Relaxed structures from a DFT study of Zn on Al's site near the interface of amorphous Al2O3 on amorphous InGaZnO4

They can include metastable forms and reference structures, such as a clean host or a free molecule. Learned potentials proposed many of the starting structures, and made any amorphous part.

A periodic cell (Al103Ga40In40O316Zn41, charge +1, net moment 2 μB), relaxed in HSE06:
540
Lattice="11 11 0 -11 11 0 0 0 25.6374" pbc="T T T"
O -3.42 9.455 0.22
O 7.582 9.458 0.207
O 0.266 9.895 0.228
O 0.249 20.89 0.227
Ga -2.689 3.738 0.306
Ga -2.706 14.732 0.3
In 2.577 3.951 0.5
In 2.586 14.936 0.487
O -5.31 7.183 0.644
O 5.695 7.187 0.639
Zn -4.102 11.206 0.67
Zn 6.919 11.221 0.661
Zn -7.495 11.538 0.655
Zn 3.556 11.534 0.675
O -2.021 5.315 1.081
In -0.05 6.115 1.145
In -7.435 7.505 1.074
In 3.573 7.513 1.07
O 1.384 7.692 1.114
In -1.59 9.061 1.051
Ga -5.317 16.303 1.07
O -2.016 16.311 1.052
Ga 5.684 16.295 1.069
In -0.044 17.116 1.14
O 1.381 18.7 1.109
In -1.6 20.059 1.059
O -5.179 14.21 1.166
O 5.832 14.208 1.17
O 3.834 5.393 1.285
O 3.831 16.387 1.277
O -1.915 2.669 1.614
Zn -0.003 2.861 1.615
O -7.673 9.798 1.572
O 3.34 9.794 1.582
O -7.966 13.195 1.63
O 3.056 13.2 1.636
O -1.92 13.673 1.605
Zn -0.01 13.872 1.615
O 0.378 0.927 1.717
O 0.385 11.945 1.72
Zn -9.55 9.64 1.826
Zn 1.462 9.63 1.823
O 0.922 4.457 2.178
O 0.924 15.461 2.173
O -5.198 11.275 2.327
O 5.801 11.279 2.315
O -1.342 7.52 2.517
O 8.795 10.549 2.484
O -2.198 10.554 2.473
O -1.345 18.509 2.512
Ga -5.193 13.097 2.564
Ga 5.808 13.097 2.57
O -4.618 16.557 2.848
O -4.626 5.557 2.854
Zn -2.561 5.789 2.936
Zn -2.561 16.781 2.914
O -6.717 7.694 3.072
O 4.292 7.69 3.075
Ga -0.633 11.276 3.081
Ga 10.361 11.275 3.088
Ga -8.159 13.009 3.434
Ga 2.844 13.014 3.437
Zn -2.145 2.846 3.522
O 0.41 9.711 3.485
In -6.74 9.869 3.46
In 4.268 9.87 3.466
Zn -2.144 13.848 3.519
O 0.4 20.704 3.489
O 1.074 6.702 3.704
O 1.07 17.701 3.697
O -3.834 13.043 3.803
O 7.164 13.039 3.814
Ga -0.246 7.96 3.944
O -6.403 13.654 3.874
O 4.601 13.655 3.884
Ga -0.256 18.952 3.947
Ga 1.355 4.86 3.966
Zn -6.002 15.666 3.975
Zn 4.999 15.664 3.983
Ga 1.355 15.86 3.963
In -3.625 10.899 4.124
In 7.377 10.902 4.14
O -8.109 11.333 4.121
O 2.9 11.338 4.121
O -1.699 15.547 4.25
O -1.696 4.54 4.261
Zn 2.888 7.105 4.28
In -4.99 7.323 4.282
In 6.011 7.324 4.285
Zn 2.883 18.103 4.279
O 1.636 2.996 4.36
O -4.98 9.379 4.4
O 6.024 9.381 4.405
O 1.634 13.998 4.361
O -0.888 1.44 4.486
O -0.884 12.448 4.473
O 3.215 5.167 4.564
O 3.213 16.167 4.566
O -3.111 6.892 4.998
Zn -9.404 10.164 5.04
Zn 1.608 10.171 5.035
O -3.113 17.902 5.004
O -8.037 8.821 5.128
O 2.972 8.824 5.131
O -2.252 10.069 5.489
O 8.741 10.071 5.512
Ga -5.298 13.403 5.501
Ga 5.697 13.399 5.513
O -4.824 15.202 5.514
O 6.17 15.201 5.53
Zn 0.136 2.948 5.678
O -0.373 8.109 5.735
Zn 0.138 13.962 5.683
O -0.385 19.105 5.737
O 0.862 4.909 5.889
O -4.43 11.874 5.929
O 6.565 11.872 5.945
O 0.863 15.916 5.889
In -2.755 16.008 5.945
In -2.748 5 5.954
O -5.955 6.838 6.114
O 5.05 6.843 6.122
In 2.791 4.04 6.381
In 2.791 15.05 6.39
In -1.231 11.542 6.469
In 9.768 11.535 6.499
In -2.349 8.226 6.55
O -6.857 13.33 6.584
O 4.133 13.33 6.595
In -2.361 19.225 6.562
Zn 0.284 6.546 6.72
O -10.189 10.731 6.732
O 0.822 10.745 6.726
Zn 0.276 17.547 6.726
In -7.133 8.3 6.932
In 3.876 8.31 6.939
O -1.26 2.597 7.04
O -1.266 13.602 7.025
Zn -8.244 11.943 7.113
Zn 2.736 11.948 7.132
O 1.501 2.532 7.191
O 1.496 13.548 7.202
O -6.844 10.396 7.293
O 4.149 10.406 7.309
Zn -5.358 5.396 7.367
O -1.608 6.313 7.362
Zn -5.364 16.409 7.384
O -1.615 17.315 7.365
O 1.73 7.71 7.618
O 1.722 18.706 7.623
In -4.625 10.822 7.659
In 6.379 10.825 7.683
O -3.56 4.428 7.782
O -3.932 8.82 7.792
O 7.056 8.818 7.811
O -3.571 15.446 7.777
Ga 0.828 9.325 7.93
Ga 0.815 20.32 7.945
O 3.997 4.505 8.003
O 4.002 15.505 8.015
O -2.557 11.432 8.134
O 8.447 11.421 8.167
In -2.907 13.568 8.487
In 8.097 13.556 8.519
Ga -6.574 13.731 8.559
Ga 4.423 13.721 8.562
O -0.86 9.082 8.66
O -4.907 12.899 8.65
O 6.089 12.89 8.659
O -0.854 20.081 8.716
In 0.245 3.025 8.811
In 0.256 14.04 8.83
Zn -2.439 5.517 9.007
O -6.79 8.331 9.023
O 4.201 8.338 9.032
Zn -2.456 16.537 9.01
O -7.644 12.177 9.111
O 3.337 12.181 9.136
Ga -7.1 10.227 9.19
Ga 3.889 10.232 9.201
O -5.064 6.122 9.256
O 5.932 6.125 9.281
O -9.007 9.786 9.353
O 1.977 9.788 9.364
O -0.031 1.11 9.575
O -1.556 3.8 9.639
Zn 2.258 7.601 9.581
In -4.686 8.146 9.628
O -0.024 12.127 9.594
O -1.569 14.802 9.618
Zn 2.267 18.621 9.583
In 6.3 8.153 9.652
O -5.281 10.383 9.772
O 5.705 10.387 9.797
O 1.662 3.925 10.005
In -1.62 10.927 9.955
In 9.381 10.923 10.017
O 1.684 14.934 10.014
Zn -9.315 11.535 10.129
O -2.665 7.067 10.222
Ga -1.009 7.921 10.151
Zn 1.675 11.522 10.181
O -2.661 18.068 10.249
Ga -1.005 18.931 10.219
Ga 4.714 16.302 10.336
Ga 4.709 5.315 10.371
O 0.487 6.94 10.403
O 4.533 14.445 10.374
O -6.481 14.457 10.373
O 0.513 17.972 10.444
Zn -4.845 12.235 10.542
Zn 6.144 12.247 10.564
O -2.895 12.496 10.588
O 8.094 12.504 10.597
O 3.229 6.447 10.772
O 3.234 17.433 10.756
Ga 2.865 3.054 11.177
Ga 2.876 14.047 11.175
O -1.25 9.394 11.309
O -1.269 20.387 11.384
In 1.178 5.333 11.603
In 1.262 16.392 11.624
In -1.801 2.843 11.738
O -8.812 12.448 11.702
O 2.177 12.46 11.746
In -1.81 13.872 11.694
O -7.589 9.355 11.827
O 3.389 9.392 11.873
O -5.538 5.937 12.004
O 5.446 5.948 12.036
Zn -3.439 6.267 11.962
Ga -6.746 7.524 11.969
Ga 4.226 7.536 11.997
O -5.082 8.491 11.951
O 5.902 8.492 11.977
Zn -3.457 17.291 11.985
O -5.711 12.212 12.233
O -0.078 14.802 12.179
O -0.043 3.676 12.265
O 5.265 12.224 12.252
O -2.875 4.514 12.405
Zn -5.988 10.331 12.414
Zn 5.016 10.337 12.427
O -2.873 15.532 12.412
O 2.828 4.282 12.514
O 2.856 15.272 12.518
O -0.879 1.079 12.803
O -0.839 12.204 12.845
Ga 0.944 1.293 13.034
Ga -1.2 8.939 13.098
Ga 0.985 12.333 13.124
O -2.68 7.747 13.211
Ga -1.201 19.959 13.201
Ga -8.701 9.102 13.299
O -2.691 18.751 13.269
Zn 4.347 4.908 13.43
O 0.554 8.306 13.435
Ga 2.291 9.147 13.354
Zn 4.385 15.909 13.41
O 3.258 7.379 13.526
O 3.283 18.351 13.499
O 0.555 19.275 13.451
O 0.572 5.623 13.639
Ga -5.045 13.048 13.685
Ga 5.944 13.041 13.711
O 0.676 16.617 13.747
Ga -4.286 8.442 13.752
Ga 6.692 8.436 13.797
O -9.425 10.762 13.847
O -3.195 13.222 13.838
O 7.791 13.182 13.803
Al -0.003 15.038 13.918
O 1.537 10.796 13.956
O -5.132 14.846 14.001
O 5.884 14.847 14.036
Al 0.066 3.998 14.051
Al -3.23 4.052 14.068
O -4.709 10.193 14.063
O 6.249 10.185 14.099
Al -3.252 15.08 14.071
O 1.006 2.529 14.344
O 0.998 13.667 14.371
Al 0.657 6.991 14.644
O -1.516 9.955 14.576
O 9.504 9.932 14.713
Al 0.672 18.024 14.724
O -1.544 3.816 14.849
In -1.684 12.083 14.81
In 9.307 12.051 14.807
O -1.513 14.934 14.864
O -3.509 5.576 15.046
O 3.088 9.241 15.135
O -7.816 9.264 15.06
O -3.553 16.584 15.054
O -5.235 7.612 15.206
O 5.714 7.602 15.233
O 4.111 5.698 15.347
Al -7.3 7.539 15.301
Al 3.634 7.512 15.335
O 4.155 16.712 15.335
O -5.666 12.446 15.36
O 5.306 12.453 15.389
O -0.79 7.254 15.595
Al -9.004 10.463 15.567
Al 1.939 10.455 15.695
Al -4.775 10.942 15.656
Al 6.178 10.933 15.695
O -0.763 18.259 15.697
O 3.078 3.404 15.838
Al -5.148 5.676 15.812
O 1.968 6.774 15.754
Al -5.194 16.691 15.832
O 2.033 17.815 15.79
O 3.073 14.425 15.882
Al -1.175 8.985 16.027
Al -2.34 17.5 16.014
Al 1.418 2.525 16.084
O 0.679 4.268 16.11
Al 2.455 5.05 16.094
Al -2.341 6.497 16.055
Al 1.389 13.566 16.122
Al 2.52 16.094 16.099
O -3.146 11.331 16.234
O 7.808 11.337 16.241
O 8.148 8.207 16.348
O -8.736 11.997 16.295
O 2.212 12.031 16.336
Al -1.159 20.004 16.25
O 0.59 20.628 16.28
O -2.801 8.25 16.367
O 0.436 9.696 16.397
Al -6.396 13.754 16.391
Al 4.601 13.764 16.431
O -0.458 1.874 16.481
O -0.473 12.94 16.471
O 0.735 15.294 16.464
Al -1.16 3.585 16.662
Al -1.164 14.648 16.68
O 5.516 9.748 16.808
O -5.412 9.775 16.789
O -5.258 15.089 16.752
O 5.753 15.102 16.783
Al -4.484 8.212 16.924
Al 6.485 8.198 16.928
O -2.05 5.158 17.203
O -2.924 13.834 17.238
O 8.088 13.833 17.237
O -2.104 16.186 17.214
O -6.954 7.718 17.279
O 3.939 7.668 17.301
O -4.332 6.385 17.359
O -4.424 17.365 17.402
Al -3.705 4.344 17.614
Al -3.738 15.348 17.603
O -8.21 10.191 17.724
O 2.708 10.175 17.693
Al 4.169 9.311 17.847
Al -6.743 9.36 17.848
Al -3.089 12.179 17.781
Al 7.888 12.186 17.78
O 2.523 5.211 17.865
O -6.682 12.929 17.909
O 4.279 12.943 17.946
O 2.679 16.276 17.88
Al 1.045 20.591 17.983
O 1.551 2.568 18.058
Al 0.953 9.59 18.106
Al -8.339 12.062 18.122
O 1.521 13.542 18.141
Al 2.631 12.038 18.166
O -0.939 20.231 18.209
Al 2.711 6.878 18.335
Al 2.812 17.955 18.301
O -0.659 3.524 18.494
Al 1.339 15.286 18.495
O 1.398 18.953 18.502
Al -0.11 1.788 18.605
Al 1.146 4.305 18.624
O 1.362 7.958 18.566
O -0.814 9.106 18.609
O 6.478 11.55 18.645
O -0.839 14.509 18.564
O -4.264 8.494 18.715
O 6.712 8.489 18.71
O -4.495 11.55 18.662
Al -0.109 12.795 18.712
O -10.146 11.17 18.796
O -1.673 11.838 18.779
O 9.308 11.868 18.77
O 0.127 5.759 18.905
O 0.857 11.205 18.871
O 0.059 16.454 18.908
Al -3.791 6.783 19.144
Zn -0.396 18.451 19.099
Al -1.532 5.055 19.204
Al -3.871 17.784 19.151
O -3.534 4.749 19.328
O -2.057 6.835 19.331
Al -0.311 7.446 19.289
O -3.591 15.694 19.343
Al -1.696 16.008 19.334
Al 9.477 10.302 19.546
Al -5.875 12.525 19.455
Al 5.115 12.513 19.479
O -2.151 17.766 19.462
O -6.424 9.367 19.643
O 4.532 9.351 19.631
Al -1.518 10.32 19.68
Al -4.603 9.971 19.791
Al 6.374 9.969 19.778
O -7.655 11.918 19.872
O 3.338 11.882 19.898
O 3.485 17.796 19.934
O 3.429 6.742 19.952
O 1.856 4.229 20.338
O 1.958 15.221 20.284
O 0.442 1.876 20.421
O -5.039 6.392 20.359
O 5.903 6.372 20.365
O -3.008 10.182 20.523
O 8.014 10.151 20.461
O 0.444 12.922 20.493
O -5.048 13.798 20.473
O 5.982 13.809 20.459
Al -6.128 7.78 20.749
Al 4.818 7.767 20.737
Al -10.028 11.161 20.661
O -8.875 9.766 20.848
Al 0.967 11.195 20.755
Al -4.912 15.612 20.803
Al 6.181 15.626 20.786
O -1.237 4.707 20.934
O 2.055 9.755 20.864
Al -7.208 10.528 20.922
O -5.438 11.355 20.879
O 5.577 11.354 20.877
O 0.097 7.479 21.014
Al 3.748 10.463 20.95
O -1.291 15.62 21.026
Al 2.997 16.47 20.964
O -0.509 21.203 20.968
Al 2.921 5.465 21.052
O -0.572 10.393 21.117
O 0.258 18.319 21.062
O 6.195 8.784 21.428
Al 1.373 14.005 21.444
Al 1.27 2.978 21.452
O -4.796 8.789 21.471
O 4.335 4.553 21.645
O 4.378 15.588 21.64
Al 0.044 5.777 21.8
Al 1.652 8.163 21.778
Al -4.447 12.648 21.823
Al 6.605 12.661 21.808
Al 1.766 19.253 21.817
Al 0.003 16.637 21.883
O -7.372 8.19 22.041
O 3.603 8.242 22.009
O 1.786 17.297 22.044
Al -3.406 9.616 22.147
Al 7.596 9.606 22.092
O 1.807 6.267 22.155
O 8.269 13.332 22.237
O -3.804 4.843 22.306
O -2.79 13.305 22.256
O -3.874 15.832 22.318
Al -2.115 4.186 22.39
Al -2.243 15.108 22.424
O -10.041 11.428 22.475
O -8.347 13.426 22.493
O 2.726 13.433 22.484
O 0.406 3.945 22.621
O 1.004 11.456 22.562
O 0.552 15.004 22.634
O -7.147 10.921 22.746
O 3.873 10.924 22.752
Al -0.407 21.206 22.813
Al -0.395 10.227 22.892
Al -6.898 14.34 22.918
Al 4.163 14.362 22.909
O -1.932 20.038 22.933
O -1.947 9.063 22.996
O -4.022 11.096 23.021
O 7.006 11.088 22.984
O -1.217 5.926 23.084
O -5.43 13.37 23.132
O 5.624 13.39 23.124
O -1.221 16.92 23.13
O 0.757 8.841 23.279
Al -8.577 11.817 23.272
Al 2.48 11.842 23.315
O 0.781 19.854 23.258
O -5.957 6.418 23.624
O 5.007 6.443 23.607
Al 4.138 7.915 23.635
Al -4.405 5.738 23.72
Al -6.827 7.886 23.667
Al -5.669 10.823 23.738
Al 5.363 10.829 23.716
Al -4.452 16.756 23.725
Al -1.717 7.448 23.76
Al -1.739 18.447 23.77
Al -2.339 12.662 23.867
Al 8.693 12.703 23.855
O 9.98 11.494 24.135
O -1.697 3.526 24.197
O -3.414 7.149 24.195
O 5.364 9.125 24.232
O -1.025 11.503 24.182
O -1.687 14.5 24.158
O -3.436 18.16 24.177
Al 0.093 3.896 24.319
O -5.635 9.118 24.254
Al 0.099 14.9 24.313
O -6.963 14.461 24.681
O 4.064 14.465 24.673
O 2.819 19.017 24.75
O 2.827 8.051 24.767
O -8.891 11.493 24.929
Al 1.04 8.38 25.012
O 2.149 11.526 24.971
Al -5.314 13.627 25.025
Al 5.72 13.632 25.021
Al 1.033 19.389 25.012
O -4.3 4.594 25.109
O -4.31 15.606 25.105
O 0.991 5.094 25.213
O -0.734 7.647 25.225
Al -4.436 8.204 25.198
Al 6.549 8.218 25.187
O -5.826 11.794 25.225
O 5.197 11.8 25.206
O -3.517 12.949 25.177
O 7.506 12.936 25.175
O 0.997 16.107 25.203
O -0.737 18.659 25.214
O 0.543 2.528 25.32
O 0.561 13.545 25.319
Al 0.408 0.711 25.479
Al 0.437 11.723 25.494
